Calculated properties

compound & symmetry & functional & result \\
\hline
Hf$_{3}$ScC$_{2}$S$_{2}$ & P3m1 & GGA-PBEsol & elastic constant C33 334.1 GPa; elastic constant C44 143.5 GPa; Poisson's ratio (Hill average) 0.202; longitudinal speed of sound in a polycrystal 6.009 km/s; transverse speed of sound in a polycrystal 3.671 km/s; elastic Debye temperature 494.2 K \\
MoTiSi$_{2}$C$_{4}$ & P3m1 & GGA-PBEsol & elastic constant C33 356.0 GPa; elastic constant C44 56.63 GPa; Poisson's ratio (Hill average) 0.324; longitudinal speed of sound in a polycrystal 8.389 km/s; transverse speed of sound in a polycrystal 4.277 km/s; elastic Debye temperature 631.1 K \\
AgAsF$_{4}$ & P4/mmm & GGA-PBEsol & elastic constant C33 149.4 GPa; elastic constant C44 10.78 GPa; Poisson's ratio (Hill average) 0.382; longitudinal speed of sound in a polycrystal 4.869 km/s; transverse speed of sound in a polycrystal 2.129 km/s; elastic Debye temperature 305.0 K \\
Tl$_{4}$GeSb$_{2}$Te & I$\bar{4}$2m & GGA-PBEsol & elastic constant C33 48.03 GPa; elastic constant C44 19.27 GPa; Poisson's ratio (Hill average) 0.322; longitudinal speed of sound in a polycrystal 2.709 km/s; transverse speed of sound in a polycrystal 1.388 km/s; elastic Debye temperature 140.7 K \\
Ti$_{2}$Hf$_{2}$CN$_{3}$ & P4mm & GGA-PBEsol & elastic constant C33 513.3 GPa; elastic constant C44 150.5 GPa; Poisson's ratio (Hill average) 0.223; longitudinal speed of sound in a polycrystal 7.135 km/s; transverse speed of sound in a polycrystal 4.258 km/s; elastic Debye temperature 637.8 K \\
SnAgBa & P6$_{3}$/mmc & r²SCAN+SOC & elastic constant C33 44.07 GPa; elastic constant C44 16.56 GPa; Poisson's ratio (Hill average) 0.340; longitudinal speed of sound in a polycrystal 3.081 km/s; transverse speed of sound in a polycrystal 1.517 km/s; elastic Debye temperature 158.2 K \\
CaRbCO$_{3}$F & P$\bar{6}$m2 & vdW-DF3-opt2 & elastic constant C33 109.2 GPa; elastic constant C44 18.88 GPa; Poisson's ratio (Hill average) 0.296; longitudinal speed of sound in a polycrystal 5.348 km/s; transverse speed of sound in a polycrystal 2.877 km/s; elastic Debye temperature 389.0 K \\
HgMgS$_{2}$ & I$\bar{4}$2d & GGA-PBEsol & elastic constant C33 73.77 GPa; elastic constant C44 24.90 GPa; Poisson's ratio (Hill average) 0.370; longitudinal speed of sound in a polycrystal 4.008 km/s; transverse speed of sound in a polycrystal 1.823 km/s; elastic Debye temperature 212.5 K \\
Sb$_{2}$AlP$_{2}$As & P$\bar{3}$m1 & r²SCAN & elastic constant C33 137.9 GPa; elastic constant C44 60.22 GPa; Poisson's ratio (Hill average) 0.275; longitudinal speed of sound in a polycrystal 5.166 km/s; transverse speed of sound in a polycrystal 2.877 km/s; elastic Debye temperature 346.6 K \\
La2Ru2GeSi & P4mm & GGA-PBEsol & elastic constant C33 91.40 GPa; elastic constant C44 20.08 GPa; Poisson's ratio (Hill average) 0.285; longitudinal speed of sound in a polycrystal 4.164 km/s; transverse speed of sound in a polycrystal 2.282 km/s; elastic Debye temperature 274.2 K \\
InMoHfN & P$\bar{3}$m1 & GGA-PBEsol & elastic constant C33 268.9 GPa; elastic constant C44 98.46 GPa; Poisson's ratio (Hill average) 0.322; longitudinal speed of sound in a polycrystal 4.864 km/s; transverse speed of sound in a polycrystal 2.492 km/s; elastic Debye temperature 333.8 K \\
CuHf$_{2}$ZrN & P4/mmm & HSE & elastic constant C33 338.3 GPa; elastic constant C44 86.43 GPa; Poisson's ratio (Hill average) 0.237; longitudinal speed of sound in a polycrystal 5.391 km/s; transverse speed of sound in a polycrystal 3.166 km/s; elastic Debye temperature 408.4 K \\
PtInHf$_{4}$N$_{2}$ & P$\bar{6}$m2 & GGA-PBEsol & elastic constant C33 309.7 GPa; elastic constant C44 98.67 GPa; Poisson's ratio (Hill average) 0.288; longitudinal speed of sound in a polycrystal 4.621 km/s; transverse speed of sound in a polycrystal 2.521 km/s; elastic Debye temperature 334.4 K \\
MgPdSrBa & R3m & GGA-PBEsol & elastic constant C33 21.52 GPa; elastic constant C44 7.16 GPa; Drude plasma energy (mean over directions) 2.672 eV; Drude plasma energy (in the basal plane) 2.740 eV; Drude plasma energy (along c) 2.531 eV; resistivity times mean free path, ρλ (mean over directions) 30.63 10⁻¹⁶ Ω m² \\
AgBa$_{4}$LiC$_{2}$O$_{10}$ & I$\bar{4}$2m & GGA-PBEsol & elastic constant C33 110.2 GPa; elastic constant C44 19.65 GPa; Poisson's ratio (Hill average) 0.316; longitudinal speed of sound in a polycrystal 4.537 km/s; transverse speed of sound in a polycrystal 2.353 km/s; elastic Debye temperature 324.3 K \\
Al$_{5}$As$_{4}$Sb & I$\bar{4}$m2 & GGA-PBEsol & elastic constant C33 99.58 GPa; elastic constant C44 46.80 GPa; Poisson's ratio (Hill average) 0.271; Vickers hardness (empirical estimate) 5.526 GPa; longitudinal speed of sound in a polycrystal 5.518 km/s; transverse speed of sound in a polycrystal 3.091 km/s \\
Sr2PdAuN & P4/mmm & GGA-PBEsol & elastic constant C33 209.4 GPa; elastic constant C44 25.45 GPa; Drude plasma energy (in the basal plane) 1.705 eV; resistivity times mean free path, ρλ (mean over directions) 41.76 10⁻¹⁶ Ω m²; resistivity times mean free path, ρλ (in the basal plane) 71.63 10⁻¹⁶ Ω m²; Poisson's ratio (Hill average) 0.279 \\
W$_{2}$TaMo$_{2}$N$_{5}$ & P3m1 & GGA-PBEsol & elastic constant C33 759.6 GPa; elastic constant C44 136.6 GPa; Poisson's ratio (Hill average) 0.289; longitudinal speed of sound in a polycrystal 6.873 km/s; transverse speed of sound in a polycrystal 3.741 km/s; elastic Debye temperature 574.4 K \\
IrTaCa & P4/nmm & GGA-PBEsol & elastic constant C33 96.51 GPa; elastic constant C44 30.10 GPa; Drude plasma energy (mean over directions) 3.963 eV; Drude plasma energy (in the basal plane) 4.654 eV; Drude plasma energy (along c) 1.948 eV; resistivity times mean free path, ρλ (mean over directions) 15.26 10⁻¹⁶ Ω m² \\
Lu$_{2}$Ba$_{3}$O$_{7}$ & I4/mmm & GGA-PBEsol & elastic constant C33 190.8 GPa; elastic constant C44 43.33 GPa; Poisson's ratio (Hill average) 0.281; longitudinal speed of sound in a polycrystal 4.858 km/s; transverse speed of sound in a polycrystal 2.682 km/s; elastic Debye temperature 350.7 K \\
AlCu$_{3}$S$_{4}$ & I$\bar{4}$2m & GGA-PBEsol & elastic constant C33 119.4 GPa; elastic constant C44 35.91 GPa; Poisson's ratio (Hill average) 0.383; longitudinal speed of sound in a polycrystal 5.508 km/s; transverse speed of sound in a polycrystal 2.395 km/s; elastic Debye temperature 310.1 K \\
AlIn$_{2}$Ir$_{3}$ & P4/mmm & GGA-PBEsol & elastic constant C33 275.2 GPa; elastic constant C44 98.11 GPa; Poisson's ratio (Hill average) 0.323; longitudinal speed of sound in a polycrystal 4.687 km/s; transverse speed of sound in a polycrystal 2.397 km/s; elastic Debye temperature 320.7 K \\
Mg6LaSc & P4/mmm & GGA-PBEsol & elastic constant C33 56.70 GPa; elastic constant C44 41.66 GPa; Poisson's ratio (Hill average) 0.233; longitudinal speed of sound in a polycrystal 5.183 km/s; transverse speed of sound in a polycrystal 3.057 km/s; elastic Debye temperature 349.9 K \\
AuAgBa$_{2}$Sb$_{2}$ & P$\bar{6}$m2 & GGA-PBEsol & elastic constant C33 56.66 GPa; elastic constant C44 26.49 GPa; Poisson's ratio (Hill average) 0.249; longitudinal speed of sound in a polycrystal 3.410 km/s; transverse speed of sound in a polycrystal 1.970 km/s; elastic Debye temperature 209.2 K \\